{"compound": "GaKS4Si", "space_group": "I-4, No. 82", "method": "SCAN", "harmonic average of the effective mass of holes over crystal directions [mₑ]": 1.714}
{"compound": "C8H18N2S4", "space_group": "C2/m, No. 12", "method": "optB88-vdW", "harmonic average of the effective mass of holes over crystal directions [mₑ]": 3.004}
{"compound": "HgSSeZn", "space_group": "P63mc, No. 186", "method": "r²SCAN", "harmonic average of the effective mass of holes over crystal directions [mₑ]": 0.192}
{"compound": "Al3Ga3S6TeSe2", "space_group": "Cm", "system": "+3% biaxial strain in the (001) plane, other dimensions held", "method": "DFT-LDA", "harmonic average of the effective mass of holes over crystal directions [mₑ]": 0.811}
{"compound": "AgLiAl2Te4", "space_group": "I-4", "method": "AM05", "harmonic average of the effective mass of holes over crystal directions [mₑ]": 0.399}
{"compound": "W4S3Se5", "space_group": "Pm", "method": "GFN1-xTB (tight binding)", "remark": "doubtful: it relaxed to a cell whose proportions differ from the given one's by over 8%", "harmonic average of the effective mass of holes over crystal directions [mₑ]": 0.724}
{"compound": "CaHf2O6Sr", "space_group": "Pmn21, No. 31", "method": "TM", "remark": "doubtful", "harmonic average of the effective mass of holes over crystal directions [mₑ]": 3.623}
{"compound": "Al2Be8CoIr", "space_group": "P-4m2, No. 115", "method": "mBJ", "harmonic average of the effective mass of holes over crystal directions [mₑ]": 0.291, "median of the energy distribution of optical transitions [eV]": 2.771}
{"compound": "Ge6S2SeTe3", "space_group": "C2/m, No. 12", "method": "TM", "remark": "doubtful: the gap is so narrow that the bands may be inverted", "harmonic average of the effective mass of holes over crystal directions [mₑ]": 0.035}
{"compound": "PbB2Te4", "space_group": "I422", "method": "TASK", "harmonic average of the effective mass of holes over crystal directions [mₑ]": 0.352}
{"compound": "CaY2ZrO6", "space_group": "R3", "system": "+4.5% shear strain between [0001] and [11-20]", "method": "GGA-PBEsol", "remark": "doubtful", "harmonic average of the effective mass of holes over crystal directions [mₑ]": 2.540}
{"compound": "Al3GaIn3P7", "space_group": "R3m, No. 160", "method": "r²SCAN", "harmonic average of the effective mass of holes over crystal directions [mₑ]": 0.323}
{"compound": "AlGaN2", "space_group": "Cm, No. 8", "system": "(100) in-plane biaxial strain of -0.75%", "method": "GGA-PBEsol", "harmonic average of the effective mass of holes over crystal directions [mₑ]": 0.636, "E_strain [meV atom⁻¹]": 1.770, "average in-plane stress (tensile positive) [GPa]": -3.392}
{"compound": "alpha-N", "space_group": "Pa-3", "system": "-2.4% uniaxial strain along [110]", "method": "rev-vdW-DF2", "remark": "doubtful", "harmonic average of the effective mass of holes over crystal directions [mₑ]": 6.702}
{"compound": "InSbS3", "space_group": "P3m1", "method": "r²SCAN+SOC", "harmonic average of the effective mass of holes over crystal directions [mₑ]": 0.730}
{"compound": "hexachlorobenzene (C6Cl6)", "method": "HSE06+D3", "remark": "doubtful", "harmonic average of the effective mass of holes over crystal directions [mₑ]": 3.487}
{"compound": "Li3NbS2Se2", "space_group": "Cmm2, No. 35", "system": "(100) in-plane biaxial strain of -1.6%", "method": "r²SCAN", "remark": "doubtful", "harmonic average of the effective mass of holes over crystal directions [mₑ]": 1.811}
{"compound": "Mg2CdHgTe4", "space_group": "I-4", "system": "+3% biaxial strain in the (001) plane", "method": "r²SCAN", "harmonic average of the effective mass of holes over crystal directions [mₑ]": 0.316, "E_strain [meV atom⁻¹]": 6.858, "average in-plane stress (tensile positive) [GPa]": 1.050}
{"compound": "AsCl5", "space_group": "C2/m, No. 12", "system": "at 1.5 gigapascals", "method": "rev-vdW-DF2", "remark": "doubtful", "harmonic average of the effective mass of holes over crystal directions [mₑ]": 1.466}
{"compound": "HgPbSe3Zn", "space_group": "P3m1, No. 156", "method": "GLLB-SC", "harmonic average of the effective mass of holes over crystal directions [mₑ]": 0.635}
{"compound": "F7PbSb", "space_group": "P-1, No. 2", "system": "at 2 gigapascals", "method": "r²SCAN+rVV10", "harmonic average of the effective mass of holes over crystal directions [mₑ]": 2.876}
{"compound": "wurtzite AsGa", "space_group": "P63mc, No. 186", "system": "(11-20) in-plane biaxial strain of +1.5%", "experiment": "unstrained AsGa (phase not stated): hole mass = 0.082 m_e (smallest effective mass)", "method": "MS2", "harmonic average of the effective mass of holes over crystal directions [mₑ]": 0.106}
{"compound": "Ba8GeP8Sn3", "space_group": "P1, No. 1", "system": "(001) in-plane biaxial strain of -0.8%", "method": "r²SCAN", "harmonic average of the effective mass of holes over crystal directions [mₑ]": 0.641, "E_strain [meV atom⁻¹]": 1.114, "average in-plane stress (tensile positive) [GPa]": -0.634}
{"compound": "HfO7Sr3Ti", "space_group": "I4mm, No. 107", "method": "GGA-PBEsol", "harmonic average of the effective mass of holes over crystal directions [mₑ]": 1.385}